{"compound": "amorphous oxide of Ga and Zn in the atomic ratio 1:5", "system": "O atom (bonded to 1 Ga and 3 Zn; 2.96 Å from the defect) at an O vacancy with one H 2.1 Å away (charge -1; as H on metal; the missing O was bonded to 1 Ga and 2 Zn; the metals nearest to the vacant site are Ga at 1.4 Å, Zn at 1.7 Å, Zn at 1.7 Å, Zn at 2.9 Å and Ga at 3.2 Å)", "method": "r²SCAN", "remark": "such values missed their lab check; a learned potential made the glass; metals trap two of the electrons, and in HSE06 such forms are almost never as stable as charge +1", "NQCC C_Q for ¹⁷O [MHz]": 2.72, "EFG asymmetry parameter η": 0.51}
{"compound": "unbroken Si-O bond near the SiO2-on-Si(001) interface", "system": "0.7 Å into the amorphous SiO2 from interface 1, total charge 0, reaction: among the atoms of Si-O + HF, a step that breaks F-H and forms Si-F and O-H", "method": "r2SCAN + transition-state theory with a kT/h prefactor", "remark": "one path at one site in one model; a more direct path may be much lower; the reactants have a lower arrangement; not checked against measurements", "log10(kf/s⁻¹) with zero-point energy correction at 125 °C": 2.4, "log10(kf/s⁻¹) with zero-point energy correction at 400 °C": 6.9}
{"compound": "Si(111) terminated with one H per outermost Si atom", "system": "etch step Cl2(g) → Cl (on a further Si) + Cl (on a further Si), with the surface's Si-Si and Si-Si parted, and Si-H formed (the first reaction of Cl2 near the Si-Si back bond of (*Si)SiCl3; once the site has reacted with 2 HCl), 1.15 nm² surface cell", "method": "transition-state theory on r2SCAN+rVV10", "remark": "this method missed its lab check on barriers; another bond may react more easily", "base-10 logarithm of the forward rate per unoccupied site in s⁻¹, from the gas at 1 Torr, 25 °C": -5.3, "base-10 logarithm of the forward rate per unoccupied site in s⁻¹, from the gas at 1 Torr, 250 °C": -1.6, "base-10 logarithm of the forward rate per unoccupied site in s⁻¹, from the gas at 1 Torr, 600 °C": 0.5, "log10 of the kinetic constant in s⁻¹ for the adsorbed molecule passing over the barrier at 25 °C": 0.4, "log10 of the kinetic constant in s⁻¹ for the adsorbed molecule passing over the barrier at 250 °C": 5.5, "log10 of the kinetic constant in s⁻¹ for the adsorbed molecule passing over the barrier at 600 °C": 8.3}
{"compound": "4H-silicon carbide", "system": "complex formed by antisite C on the Si sublattice and a substitutional Cl impurity at the C site (CSi–ClC), 4H polytype, charge +2, spin 1/2, on the hexagonal site of Si and the quasi-cubic site of C, about Cs symmetry, nucleus: Si with 4 C at 1.87 to 1.92 Å, 2.8 Å from the atom with the most spin, mean of 2 alike", "method": "PBEsol on HSE06 geometries", "Voronoi spin population of the atom [electrons]": 0.010}
{"compound": "PSG with a cation fraction P/(P + Si) of 1/9 (model Si32P4O74)", "system": "reaction P-O + HBr → P-Br + H-O of one molecule with one P-O bond, for cleavage of one 1.6 Å bond selected for a low transition-state energy, where the attacked P has 4 O neighbors and the departing O has 2 P neighbors, with an P–O–P angle of 133°", "method": "PBE0-D3(BJ) on r2SCAN+rVV10 geometries", "remark": "not checked against measurements; the glass is a bond-switching model", "initial-state energy (molecule next to the bond) referenced to the free gas and the bare glass [eV]": -0.04}
{"compound": "layered hexagonal (held flat) GaN with Mg on 12.5% of the cation sites and Sn on 12.5% of the cation sites", "system": "stress-free, one quasi-random Ga36Mg6Sn6N48 cell", "method": "HSE06 on r2SCAN+rVV10 geometries", "remark": "not checked against measurements", "ΔE_VBM with respect to the wurtzite phase (aligned at anion sites) [eV]": 0.36, "conduction band minimum relative to that of the wurtzite phase, anion-aligned [eV]": 0.18}
{"compound": "monoclinic ZrO2", "space_group": "P21/c", "system": "N on O's site, on the O site with 3 Zr neighbours at a mean 2.09 Å, net spin 1 μB at charge +4 and 0 μB at charge +3, in a metastable form at charge +3", "method": "HISS", "remark": "it has rearranged away from the named sites; one charge is never the lowest (negative U); such values missed their lab check", "vertical photoluminescence energy for electron capture at charge +4 [eV]": 1.84, "vertical photoionization energy for electron emission from charge state +3 [eV]": 5.63}
{"compound": "HZO", "space_group": "Pc", "system": "complex formed by a substitutional N impurity at the O site and a substitutional Y impurity at the Zr site (NO–YZr), chemically ordered alloy, most stable configuration at every charge state", "method": "r²SCAN", "remark": "the supercell may bias an open shell's anisotropy; not checked against measurements", "formation energy shift per percent of tensile biaxial (001) strain, q = +1, at EF = EV [meV/%]": -191, "first derivative of the defect formation energy with respect to tensile strain, [100] uniaxial stress, q = +1, Fermi level pinned at the top of the valence band [meV/%]": -11}